Relaxed structures from a DFT study of W on C's site in C (Fd-3m)

They can include metastable forms and reference structures, such as a clean host or a free molecule. Learned potentials proposed many of the starting structures, and made any amorphous part.

A periodic cell (C215W, charge -3, net moment 1 μB), relaxed in HSE06:
216
Lattice="0 0 10.6793 0 -10.6793 0 10.6793 0 0" pbc="T T T"
C 0.507 -10.239 0.448
C 4.03 -10.244 0.45
C 7.561 -10.197 0.446
C 4.009 -6.669 0.45
C 2.22 -4.905 0.445
C 0.454 -3.119 0.449
C 4.01 -3.117 0.446
C 7.569 -3.089 0.442
C 2.251 -1.349 0.446
C 5.8 -1.327 0.44
C 9.381 -1.32 0.438
C 2.286 -8.471 0.469
C 5.776 -8.443 0.454
C 0.401 -6.627 0.495
C 7.517 -6.635 0.475
C 5.774 -4.874 0.451
C 9.325 -4.862 0.461
C 9.196 -8.359 0.587
C 10.224 -9.311 1.338
C 1.322 -7.572 1.33
C 4.891 -7.558 1.346
C 3.109 -5.788 1.336
C 1.334 -4.008 1.34
C 4.89 -3.997 1.338
C 8.449 -3.979 1.344
C 3.125 -2.231 1.337
C 6.683 -2.21 1.332
C 10.238 -2.226 1.343
C 4.909 -0.445 1.337
C 8.469 -0.424 1.318
C 3.15 -9.345 1.36
C 6.657 -9.338 1.355
C 8.37 -7.511 1.443
C 6.649 -5.758 1.351
C 10.221 -5.74 1.381
C 1.37 -0.44 1.356
C 2.248 -10.237 2.239
C 5.782 -10.229 2.233
C 9.348 -10.221 2.219
C 4.014 -8.455 2.239
C 0.439 -8.45 2.229
C 2.216 -6.679 2.223
C 5.77 -6.663 2.238
C 0.437 -4.878 2.247
C 3.998 -4.893 2.227
C 7.556 -4.875 2.234
C 2.228 -3.118 2.224
C 5.787 -3.106 2.223
C 9.349 -3.106 2.233
C 0.457 -1.333 2.226
C 4.014 -1.337 2.223
C 7.576 -1.32 2.215
C 7.52 -8.435 2.273
C 9.318 -6.641 2.272
C 1.338 -9.345 3.117
C 4.894 -9.343 3.12
C 8.447 -9.336 3.122
C 3.109 -7.566 3.117
C 6.647 -7.555 3.141
C 10.227 -7.555 3.128
C 1.329 -5.787 3.12
C 4.884 -5.779 3.12
C 8.443 -5.76 3.139
C 3.112 -4.007 3.116
C 6.671 -3.993 3.118
C 10.233 -3.997 3.125
C 1.339 -2.23 3.113
C 4.899 -2.223 3.113
C 8.458 -2.215 3.111
C 3.127 -0.448 3.117
C 6.68 -0.44 3.11
C 10.239 -0.44 3.11
C 0.448 -10.236 4.002
C 4.01 -10.238 3.998
C 7.563 -10.231 4.002
C 2.223 -8.458 4.007
C 5.768 -8.45 4.006
C 9.34 -8.451 4.011
C 0.44 -6.675 4.014
C 3.996 -6.674 4.006
C 7.553 -6.663 4.017
C 2.222 -4.901 4.007
C 5.78 -4.889 4.007
C 9.34 -4.883 4.014
C 0.446 -3.123 4.001
C 4.006 -3.117 4.003
C 7.565 -3.107 4.002
C 2.232 -1.342 3.998
C 5.789 -1.334 3.998
C 9.348 -1.334 3.998
C 3.126 -9.354 4.881
C 6.655 -9.339 4.875
C 10.233 -9.348 4.897
C 1.329 -7.574 4.904
C 4.891 -7.565 4.889
C 8.444 -7.558 4.894
C 3.108 -5.789 4.896
C 6.668 -5.778 4.901
C 10.227 -5.78 4.898
C 1.335 -4.016 4.897
C 4.893 -4.005 4.895
C 8.453 -4.003 4.893
C 3.118 -2.232 4.892
C 6.677 -2.222 4.889
C 10.24 -2.245 4.875
C 1.343 -0.458 4.881
C 4.894 -0.447 4.882
C 8.457 -0.443 4.89
C 0.447 -1.372 5.748
C 2.246 -10.244 5.762
C 5.776 -10.239 5.762
C 9.345 -10.235 5.778
C 0.44 -8.471 5.798
C 4.021 -8.458 5.765
C 7.53 -8.454 5.752
C 2.225 -6.687 5.786
C 5.775 -6.67 5.782
C 9.344 -6.665 5.783
C 0.444 -4.907 5.793
C 4.001 -4.899 5.784
C 7.561 -4.888 5.786
C 2.228 -3.129 5.781
C 5.787 -3.114 5.781
C 9.345 -3.129 5.772
C 4.013 -1.343 5.776
C 7.566 -1.336 5.774
C 8.407 -9.32 6.633
C 3.149 -7.579 6.644
C 10.266 -0.492 6.629
C 6.654 -0.442 6.645
C 1.358 -9.383 6.656
C 4.905 -9.349 6.661
C 6.658 -7.555 6.667
C 10.207 -7.577 6.682
C 1.328 -5.807 6.689
C 4.891 -5.782 6.673
C 8.445 -5.777 6.678
C 3.115 -4.017 6.674
C 6.673 -4.001 6.674
C 10.235 -4.014 6.677
C 1.346 -2.246 6.665
C 4.899 -2.232 6.669
C 8.463 -2.246 6.651
C 3.133 -0.461 6.665
C 0.547 -10.371 7.463
C 7.534 -10.246 7.527
C 2.297 -8.473 7.509
C 9.209 -8.376 7.478
C 9.335 -1.36 7.531
C 4.033 -10.249 7.551
C 5.784 -8.452 7.56
C 0.445 -6.723 7.593
C 4.011 -6.677 7.558
C 7.523 -6.638 7.568
C 2.224 -4.908 7.569
C 5.773 -4.883 7.563
C 9.343 -4.899 7.572
C 0.45 -3.125 7.564
C 4.014 -3.13 7.561
C 7.567 -3.114 7.558
C 2.267 -1.378 7.56
C 5.79 -1.34 7.554
C 3.165 -9.37 8.438
C 1.472 -7.597 8.402
C 8.387 -7.511 8.445
C 3.143 -2.255 8.449
C 1.396 -0.503 8.43
C 4.915 -0.456 8.448
C 8.382 -0.506 8.354
C 6.672 -9.337 8.453
C 4.897 -7.56 8.452
C 3.129 -5.781 8.459
C 6.645 -5.754 8.454
C 10.222 -5.796 8.485
C 1.338 -4.018 8.457
C 4.895 -4.004 8.453
C 8.451 -3.995 8.458
C 6.673 -2.23 8.454
C 10.245 -2.228 8.452
W 9.837 -9.774 8.859
C 0.893 -8.635 9.223
C 2.328 -10.308 9.344
C 5.796 -10.232 9.341
C 4.024 -8.46 9.341
C 2.257 -6.678 9.337
C 5.763 -6.649 9.349
C 4.01 -4.891 9.345
C 2.247 -3.14 9.346
C 5.782 -3.111 9.341
C 9.35 -3.105 9.343
C 4.04 -1.363 9.342
C 7.573 -1.324 9.319
C 7.522 -8.408 9.37
C 9.234 -6.576 9.389
C 0.44 -4.901 9.351
C 7.527 -4.851 9.352
C 0.497 -1.372 9.36
C 10.396 -8.325 9.674
C 4.907 -9.345 10.237
C 3.141 -7.566 10.241
C 6.634 -7.525 10.241
C 1.32 -5.799 10.234
C 4.887 -5.769 10.238
C 3.122 -4.017 10.234
C 6.66 -3.975 10.236
C 10.232 -3.998 10.24
C 1.371 -2.259 10.231
C 4.912 -2.231 10.232
C 8.47 -2.2 10.225
C 3.175 -0.49 10.23
C 6.693 -0.43 10.227
C 1.536 -9.42 10.253
C 8.368 -9.218 10.321
C 8.382 -5.71 10.251
C 10.359 -0.516 10.293
C 9.973 -7.343 10.461

A periodic cell (C215W, net moment 2 μB), relaxed in HSE06:
216
Lattice="0 0 10.6793 0 -10.6793 0 10.6793 0 0" pbc="T T T"
C 4.192 -6.862 0.258
C 2.038 -4.708 0.258
C 0.44 -10.239 0.444
C 4.008 -10.24 0.442
C 7.574 -10.244 0.444
C 2.226 -8.469 0.446
C 5.826 -8.496 0.443
C 9.34 -8.46 0.444
C 0.43 -6.674 0.446
C 7.57 -6.678 0.442
C 5.8 -4.896 0.446
C 9.339 -4.892 0.442
C 0.404 -3.074 0.443
C 4.004 -3.1 0.446
C 7.569 -3.109 0.444
C 2.222 -1.33 0.442
C 5.79 -1.331 0.444
C 9.335 -1.326 0.444
C 3.115 -9.353 1.335
C 6.695 -9.365 1.332
C 10.214 -9.365 1.338
C 4.949 -7.618 1.314
C 8.455 -7.568 1.335
W 3.115 -5.785 1.335
C 6.683 -5.785 1.335
C 10.226 -5.785 1.335
C 1.281 -3.951 1.314
C 8.455 -4.002 1.335
C 3.115 -2.216 1.335
C 6.695 -2.204 1.338
C 10.214 -2.204 1.332
C 1.332 -0.445 1.335
C 4.898 -0.445 1.335
C 8.455 -0.445 1.335
C 1.281 -7.618 1.356
C 4.949 -3.951 1.356
C 2.222 -10.24 2.228
C 5.79 -10.239 2.225
C 9.335 -10.244 2.225
C 0.404 -8.496 2.227
C 4.004 -8.469 2.224
C 7.569 -8.46 2.225
C 5.8 -6.674 2.224
C 9.339 -6.678 2.228
C 0.43 -4.896 2.224
C 7.57 -4.892 2.228
C 2.226 -3.1 2.224
C 5.826 -3.074 2.227
C 9.34 -3.109 2.225
C 0.44 -1.331 2.225
C 4.008 -1.33 2.228
C 7.574 -1.326 2.225
C 2.038 -6.861 2.412
C 4.192 -4.708 2.412
C 1.326 -9.362 3.124
C 4.896 -9.349 3.116
C 8.452 -9.349 3.118
C 6.679 -7.566 3.116
C 10.217 -7.574 3.124
C 8.455 -5.785 3.118
C 6.692 -3.996 3.124
C 10.23 -4.003 3.116
C 1.333 -2.22 3.116
C 4.904 -2.207 3.124
C 8.457 -2.221 3.118
C 3.115 -0.445 3.118
C 6.679 -0.443 3.118
C 10.23 -0.447 3.118
C 3.094 -7.618 3.169
C 1.281 -5.806 3.169
C 4.949 -5.763 3.169
C 3.136 -3.951 3.169
C 0.439 -10.242 4.01
C 4.005 -10.239 4.01
C 7.564 -10.234 4.006
C 2.223 -8.496 4.046
C 5.785 -8.454 4.005
C 9.337 -8.46 4.01
C 0.404 -6.677 4.046
C 4.004 -6.674 4.02
C 7.569 -6.675 4.01
C 2.226 -4.896 4.02
C 5.826 -4.892 4.046
C 9.34 -4.894 4.01
C 0.445 -3.115 4.005
C 4.007 -3.074 4.046
C 7.572 -3.109 4.01
C 2.224 -1.331 4.01
C 5.79 -1.327 4.01
C 9.345 -1.335 4.006
C 3.112 -9.365 4.915
C 6.675 -9.345 4.895
C 10.231 -9.348 4.898
C 1.326 -7.574 4.912
C 4.896 -7.566 4.899
C 8.452 -7.568 4.899
C 3.115 -5.785 4.903
C 6.695 -5.782 4.915
C 10.214 -5.787 4.915
C 1.333 -4.003 4.899
C 4.904 -3.996 4.912
C 8.457 -4.002 4.899
C 3.118 -2.204 4.915
C 6.678 -2.222 4.898
C 10.234 -2.225 4.895
C 1.332 -0.447 4.899
C 4.898 -0.443 4.899
C 8.455 -0.445 4.896
C 2.224 -10.244 5.794
C 5.786 -10.234 5.784
C 9.343 -10.236 5.786
C 0.439 -8.46 5.792
C 4.005 -8.46 5.789
C 7.564 -8.456 5.784
C 2.222 -6.678 5.79
C 5.79 -6.675 5.789
C 9.335 -6.675 5.794
C 0.44 -4.894 5.789
C 4.008 -4.892 5.79
C 7.574 -4.894 5.794
C 2.224 -3.109 5.789
C 5.79 -3.109 5.792
C 9.345 -3.113 5.784
C 0.443 -1.335 5.784
C 4.005 -1.326 5.794
C 7.566 -1.334 5.786
C 1.332 -9.349 6.677
C 4.898 -9.349 6.672
C 8.455 -9.346 6.675
C 3.115 -7.568 6.675
C 6.679 -7.568 6.672
C 10.23 -7.568 6.677
C 1.332 -5.785 6.675
C 4.898 -5.785 6.675
C 8.455 -5.785 6.675
C 3.115 -4.002 6.675
C 6.679 -4.002 6.677
C 10.23 -4.002 6.672
C 1.332 -2.221 6.672
C 4.898 -2.221 6.677
C 8.455 -2.223 6.675
C 3.115 -0.445 6.675
C 6.676 -0.445 6.675
C 10.233 -0.445 6.675
C 0.443 -10.234 7.565
C 4.005 -10.244 7.555
C 7.566 -10.236 7.563
C 2.224 -8.46 7.56
C 5.79 -8.46 7.557
C 9.345 -8.456 7.565
C 0.44 -6.675 7.56
C 4.008 -6.678 7.559
C 7.574 -6.675 7.555
C 2.222 -4.892 7.559
C 5.79 -4.894 7.56
C 9.335 -4.894 7.555
C 0.44 -3.109 7.557
C 4.005 -3.109 7.56
C 7.564 -3.113 7.565
C 2.224 -1.326 7.555
C 5.786 -1.335 7.565
C 9.343 -1.334 7.563
C 3.118 -9.365 8.434
C 1.333 -7.566 8.45
C 4.904 -7.574 8.437
C 3.115 -5.785 8.446
C 6.695 -5.787 8.434
C 10.214 -5.782 8.434
C 1.326 -3.996 8.437
C 4.896 -4.003 8.45
C 3.112 -2.204 8.434
C 6.678 -9.348 8.451
C 10.234 -9.345 8.454
C 8.457 -7.568 8.45
C 8.452 -4.002 8.45
C 6.675 -2.225 8.454
C 10.231 -2.222 8.451
C 1.332 -0.443 8.45
C 4.898 -0.447 8.45
C 8.455 -0.445 8.453
C 2.224 -10.239 9.339
C 5.79 -10.242 9.339
C 9.345 -10.234 9.343
C 0.445 -8.454 9.344
C 4.007 -8.496 9.303
C 7.572 -8.46 9.339
C 2.226 -6.674 9.33
C 5.826 -6.677 9.303
C 9.34 -6.675 9.339
C 0.404 -4.892 9.303
C 4.004 -4.896 9.33
C 7.569 -4.894 9.339
C 2.223 -3.074 9.303
C 5.785 -3.115 9.344
C 9.337 -3.109 9.339
C 0.439 -1.327 9.339
C 4.005 -1.331 9.339
C 7.564 -1.335 9.343
C 4.904 -9.362 10.225
C 1.333 -9.349 10.233
C 8.457 -9.349 10.231
C 3.136 -7.618 10.18
C 6.692 -7.574 10.225
C 10.23 -7.566 10.233
C 1.281 -5.763 10.181
C 4.949 -5.806 10.18
C 8.455 -5.785 10.231
C 3.094 -3.951 10.181
C 6.679 -4.003 10.233
C 10.217 -3.996 10.225
C 1.326 -2.207 10.225
C 4.896 -2.22 10.233
C 8.452 -2.221 10.231
C 3.115 -0.445 10.231
C 6.679 -0.447 10.231
C 10.23 -0.443 10.231

A periodic cell (C215W, charge +1, net moment 1 μB), relaxed in HSE06:
216
Lattice="0 0 10.6793 0 -10.6793 0 10.6793 0 0" pbc="T T T"
C 4.178 -6.848 0.241
C 2.052 -4.721 0.241
C 0.441 -10.238 0.444
C 4.008 -10.239 0.442
C 7.571 -10.241 0.444
C 2.229 -8.469 0.441
C 5.816 -8.486 0.44
C 9.341 -8.459 0.444
C 0.43 -6.67 0.441
C 7.569 -6.677 0.442
C 5.799 -4.899 0.441
C 9.34 -4.892 0.442
C 0.414 -3.083 0.44
C 4 -3.1 0.441
C 7.568 -3.111 0.444
C 2.222 -1.33 0.442
C 5.789 -1.332 0.444
C 9.338 -1.328 0.444
C 3.115 -9.353 1.335
C 6.69 -9.359 1.334
C 10.219 -9.359 1.336
C 1.295 -7.604 1.345
C 4.935 -7.604 1.325
C 8.454 -7.567 1.335
W 3.115 -5.785 1.335
C 6.683 -5.785 1.335
C 10.226 -5.785 1.335
C 1.295 -3.965 1.325
C 4.935 -3.965 1.345
C 8.454 -4.002 1.335
C 3.115 -2.217 1.335
C 6.69 -2.21 1.336
C 10.219 -2.21 1.334
C 1.332 -0.445 1.335
C 4.898 -0.445 1.335
C 8.454 -0.445 1.335
C 2.222 -10.239 2.228
C 5.789 -10.238 2.226
C 9.338 -10.241 2.226
C 0.413 -8.486 2.23
C 4 -8.469 2.229
C 7.568 -8.459 2.226
C 5.799 -6.67 2.229
C 9.34 -6.677 2.228
C 0.43 -4.899 2.229
C 7.569 -4.892 2.228
C 2.229 -3.1 2.229
C 5.816 -3.083 2.23
C 9.341 -3.111 2.226
C 0.441 -1.332 2.226
C 4.008 -1.33 2.228
C 7.571 -1.328 2.226
C 2.051 -6.848 2.429
C 4.178 -4.721 2.429
C 1.328 -9.36 3.125
C 4.897 -9.349 3.118
C 8.453 -9.348 3.117
C 6.679 -7.567 3.118
C 10.219 -7.571 3.125
C 8.454 -5.785 3.118
C 6.69 -3.998 3.125
C 10.23 -4.003 3.118
C 1.333 -2.22 3.118
C 4.901 -2.209 3.125
C 8.456 -2.221 3.117
C 3.115 -0.445 3.118
C 6.678 -0.443 3.117
C 10.231 -0.447 3.117
C 3.101 -7.62 3.181
C 1.28 -5.799 3.181
C 4.95 -5.771 3.181
C 3.129 -3.95 3.181
C 0.439 -10.241 4.01
C 4.005 -10.239 4.01
C 7.565 -10.235 4.006
C 5.785 -8.455 4.007
C 9.338 -8.46 4.01
C 4.008 -6.678 4.034
C 7.569 -6.675 4.01
C 2.222 -4.892 4.034
C 9.34 -4.894 4.01
C 0.444 -3.114 4.007
C 7.571 -3.109 4.01
C 2.224 -1.33 4.01
C 5.79 -1.328 4.01
C 9.344 -1.335 4.006
C 2.221 -8.496 4.051
C 0.404 -6.679 4.051
C 5.826 -4.891 4.051
C 4.009 -3.074 4.051
C 3.113 -9.366 4.917
C 6.676 -9.346 4.895
C 10.231 -9.348 4.898
C 1.325 -7.575 4.916
C 4.9 -7.569 4.906
C 8.453 -7.568 4.898
C 3.115 -5.785 4.912
C 6.696 -5.783 4.917
C 10.213 -5.786 4.917
C 1.33 -4 4.906
C 4.905 -3.995 4.916
C 8.456 -4.002 4.898
C 3.116 -2.204 4.917
C 6.678 -2.221 4.898
C 10.233 -2.224 4.895
C 1.332 -0.447 4.898
C 4.898 -0.443 4.898
C 8.454 -0.445 4.896
C 2.224 -10.244 5.794
C 5.787 -10.235 5.784
C 9.343 -10.236 5.786
C 0.438 -8.461 5.793
C 4.006 -8.462 5.791
C 7.565 -8.457 5.784
C 2.221 -6.679 5.794
C 5.792 -6.676 5.791
C 9.335 -6.676 5.794
C 0.437 -4.893 5.791
C 4.009 -4.891 5.794
C 7.574 -4.894 5.794
C 2.223 -3.107 5.791
C 5.792 -3.108 5.793
C 9.344 -3.112 5.784
C 0.443 -1.334 5.784
C 4.006 -1.325 5.794
C 7.566 -1.333 5.786
C 1.331 -9.35 6.676
C 4.899 -9.35 6.673
C 8.454 -9.346 6.675
C 3.115 -7.57 6.675
C 6.68 -7.568 6.673
C 10.229 -7.568 6.676
C 1.33 -5.785 6.675
C 4.9 -5.785 6.675
C 8.454 -5.785 6.675
C 3.115 -4 6.675
C 6.68 -4.001 6.676
C 10.229 -4.001 6.673
C 1.331 -2.219 6.673
C 4.899 -2.219 6.676
C 8.454 -2.223 6.675
C 3.115 -0.445 6.675
C 6.677 -0.445 6.675
C 10.232 -0.445 6.675
C 0.443 -10.235 7.565
C 4.006 -10.244 7.556
C 7.566 -10.236 7.563
C 2.223 -8.462 7.558
C 5.792 -8.461 7.556
C 9.344 -8.457 7.565
C 0.437 -6.676 7.558
C 4.009 -6.679 7.556
C 7.574 -6.676 7.556
C 2.221 -4.891 7.556
C 5.792 -4.893 7.558
C 9.335 -4.894 7.556
C 0.438 -3.108 7.556
C 4.006 -3.107 7.558
C 7.565 -3.112 7.565
C 2.224 -1.325 7.556
C 5.787 -1.334 7.565
C 9.343 -1.333 7.563
C 3.116 -9.366 8.433
C 1.33 -7.569 8.443
C 4.905 -7.575 8.433
C 3.115 -5.785 8.437
C 6.696 -5.786 8.433
C 10.213 -5.783 8.433
C 1.325 -3.995 8.433
C 4.9 -4 8.443
C 3.113 -2.204 8.433
C 6.678 -9.348 8.452
C 10.233 -9.346 8.454
C 8.456 -7.568 8.451
C 8.453 -4.002 8.451
C 6.676 -2.224 8.454
C 10.231 -2.221 8.452
C 1.332 -0.443 8.451
C 4.898 -0.447 8.451
C 8.454 -0.445 8.453
C 2.224 -10.239 9.339
C 5.79 -10.241 9.339
C 9.344 -10.235 9.343
C 0.444 -8.455 9.343
C 4.009 -8.496 9.299
C 7.571 -8.46 9.339
C 2.222 -6.678 9.315
C 5.826 -6.679 9.299
C 9.34 -6.675 9.339
C 0.404 -4.891 9.299
C 4.008 -4.892 9.315
C 7.569 -4.894 9.339
C 2.221 -3.074 9.299
C 5.785 -3.114 9.343
C 9.338 -3.109 9.339
C 0.439 -1.328 9.339
C 4.005 -1.33 9.339
C 7.565 -1.335 9.343
C 4.901 -9.36 10.225
C 1.333 -9.349 10.231
C 8.456 -9.348 10.232
C 3.129 -7.62 10.168
C 6.69 -7.571 10.225
C 10.23 -7.567 10.231
C 1.28 -5.771 10.168
C 4.95 -5.799 10.168
C 8.454 -5.785 10.231
C 6.679 -4.003 10.231
C 10.219 -3.998 10.225
C 3.101 -3.95 10.168
C 1.328 -2.209 10.225
C 4.897 -2.22 10.231
C 8.453 -2.221 10.232
C 3.115 -0.445 10.231
C 6.678 -0.447 10.232
C 10.231 -0.443 10.232

A periodic cell (C215W, charge +2), relaxed in HSE06:
216
Lattice="0 0 10.6793 0 -10.6793 0 10.6793 0 0" pbc="T T T"
C 2.083 -4.754 0.136
C 0.437 -10.245 0.44
C 4.006 -10.236 0.443
C 7.562 -10.233 0.444
C 2.214 -8.481 0.44
C 9.335 -8.463 0.442
C 0.427 -6.683 0.437
C 4.017 -6.687 0.432
C 7.566 -6.676 0.443
C 5.81 -4.885 0.44
C 9.337 -4.895 0.434
C 0.416 -3.087 0.408
C 4.012 -3.097 0.437
C 7.574 -3.107 0.44
C 2.224 -1.328 0.434
C 5.793 -1.326 0.442
C 9.338 -1.33 0.437
C 5.783 -8.454 0.451
C 3.114 -9.358 1.336
C 10.208 -9.374 1.332
C 6.675 -9.345 1.337
C 1.271 -7.658 1.332
C 8.451 -7.571 1.333
C 6.688 -5.784 1.336
C 10.218 -5.796 1.324
C 1.288 -3.959 1.305
C 8.458 -4.003 1.33
C 4.987 -3.942 1.332
C 3.125 -2.21 1.324
C 6.704 -2.2 1.332
C 10.225 -2.216 1.327
C 1.333 -0.449 1.33
C 4.901 -0.442 1.333
C 8.453 -0.444 1.333
C 4.893 -7.564 1.354
W 2.808 -5.479 1.641
C 2.223 -10.247 2.226
C 5.791 -10.237 2.227
C 9.334 -10.249 2.224
C 0.395 -8.514 2.226
C 4.009 -8.481 2.235
C 7.567 -8.461 2.227
C 5.81 -6.68 2.235
C 9.337 -6.686 2.225
C 0.411 -4.905 2.215
C 7.576 -4.894 2.226
C 2.234 -3.081 2.215
C 5.843 -3.066 2.226
C 9.345 -3.114 2.219
C 0.443 -1.336 2.219
C 4.015 -1.328 2.225
C 7.578 -1.325 2.224
C 2.083 -6.984 2.366
C 4.314 -4.754 2.366
C 1.325 -9.376 3.124
C 4.902 -9.357 3.121
C 8.451 -9.354 3.117
C 6.687 -7.573 3.121
C 10.215 -7.589 3.116
C 8.458 -5.79 3.117
C 6.705 -3.996 3.124
C 10.228 -4.003 3.117
C 1.332 -2.22 3.117
C 4.918 -2.207 3.116
C 8.462 -2.222 3.115
C 10.231 -0.454 3.115
C 3.119 -0.449 3.117
C 6.683 -0.443 3.117
C 3.117 -7.657 3.178
C 1.288 -5.815 3.161
C 4.987 -5.788 3.178
C 3.145 -3.959 3.161
C 0.44 -10.252 4.009
C 4.009 -10.245 4.013
C 7.566 -10.237 4.008
C 5.79 -8.46 4.009
C 9.336 -8.468 4.011
C 0.416 -6.712 4.033
C 4.012 -6.683 4.022
C 7.574 -6.68 4.013
C 2.234 -4.905 4.038
C 9.345 -4.901 4.006
C 0.447 -3.118 4.002
C 4.041 -3.087 4.033
C 7.581 -3.11 4.009
C 2.23 -1.336 4.006
C 5.798 -1.327 4.011
C 9.347 -1.338 4.004
C 2.223 -8.514 4.054
C 5.843 -4.893 4.054
C 3.117 -9.374 4.92
C 10.231 -9.355 4.897
C 6.677 -9.347 4.899
C 1.333 -7.589 4.913
C 4.903 -7.573 4.905
C 8.454 -7.573 4.9
C 3.125 -5.796 4.91
C 6.704 -5.788 4.92
C 10.225 -5.793 4.903
C 1.332 -4.003 4.9
C 4.918 -4.003 4.913
C 8.462 -4.005 4.898
C 3.123 -2.216 4.903
C 6.684 -2.223 4.897
C 10.235 -2.227 4.893
C 1.335 -0.454 4.898
C 4.902 -0.445 4.9
C 8.456 -0.447 4.896
C 2.226 -10.249 5.795
C 5.788 -10.234 5.789
C 9.342 -10.239 5.786
C 0.438 -8.468 5.793
C 4.007 -8.463 5.793
C 7.563 -8.458 5.789
C 2.224 -6.686 5.792
C 5.793 -6.678 5.794
C 9.338 -6.683 5.79
C 0.443 -4.901 5.784
C 4.015 -4.895 5.792
C 7.578 -4.896 5.795
C 2.23 -3.114 5.784
C 5.798 -3.109 5.793
C 9.347 -3.116 5.782
C 0.445 -1.338 5.782
C 4.012 -1.33 5.79
C 7.568 -1.334 5.786
C 1.333 -9.354 6.677
C 4.897 -9.345 6.681
C 8.452 -9.348 6.676
C 3.116 -7.571 6.678
C 6.675 -7.568 6.681
C 10.229 -7.573 6.675
C 1.333 -5.79 6.671
C 4.901 -5.787 6.678
C 8.453 -5.787 6.676
C 3.119 -4.003 6.671
C 6.683 -4.003 6.677
C 10.231 -4.005 6.666
C 1.335 -2.222 6.666
C 4.902 -2.22 6.675
C 8.456 -2.224 6.672
C 3.116 -0.444 6.676
C 6.677 -0.444 6.676
C 10.233 -0.447 6.672
C 0.44 -3.11 7.548
C 0.441 -10.237 7.563
C 4.006 -10.233 7.566
C 7.563 -10.234 7.566
C 2.222 -8.461 7.562
C 5.784 -8.454 7.57
C 9.339 -8.458 7.565
C 0.437 -6.68 7.555
C 4.006 -6.676 7.563
C 7.562 -6.676 7.566
C 2.223 -4.894 7.552
C 5.791 -4.893 7.562
C 9.334 -4.896 7.55
C 4.009 -3.107 7.555
C 7.566 -3.112 7.563
C 2.226 -1.325 7.55
C 5.788 -1.331 7.565
C 9.342 -1.334 7.56
C 1.328 -7.573 8.442
C 3.114 -5.784 8.441
C 10.208 -5.788 8.425
C 1.325 -3.996 8.424
C 4.902 -3.998 8.442
C 8.451 -4.003 8.446
C 3.117 -2.2 8.425
C 10.231 -2.223 8.444
C 1.333 -0.443 8.446
C 3.112 -9.345 8.454
C 6.672 -9.343 8.456
C 10.229 -9.347 8.452
C 4.891 -7.562 8.459
C 8.448 -7.568 8.454
C 6.675 -5.782 8.454
C 6.677 -2.22 8.452
C 4.897 -0.439 8.454
C 8.452 -0.444 8.452
C 2.222 -10.237 9.338
C 5.784 -10.229 9.345
C 9.339 -10.234 9.341
C 0.441 -8.46 9.339
C 3.998 -8.454 9.345
C 7.558 -8.454 9.345
C 2.214 -6.68 9.318
C 5.783 -6.669 9.345
C 9.335 -6.678 9.336
C 0.395 -4.893 9.285
C 4.009 -4.885 9.318
C 7.567 -4.893 9.338
C 2.223 -3.066 9.285
C 5.79 -3.111 9.339
C 9.336 -3.109 9.331
C 0.438 -1.327 9.331
C 4.007 -1.326 9.336
C 7.563 -1.331 9.341
C 1.271 -5.788 10.142
C 3.117 -3.942 10.142
C 1.328 -9.357 10.226
C 4.891 -9.34 10.238
C 8.448 -9.345 10.231
C 3.095 -7.564 10.235
C 6.669 -7.562 10.238
C 10.223 -7.573 10.226
C 4.893 -5.766 10.235
C 8.451 -5.787 10.228
C 6.687 -3.998 10.226
C 10.215 -4.003 10.21
C 1.333 -2.207 10.21
C 4.903 -2.215 10.226
C 8.454 -2.22 10.226
C 3.116 -0.442 10.228
C 6.675 -0.439 10.231
C 10.229 -0.445 10.226
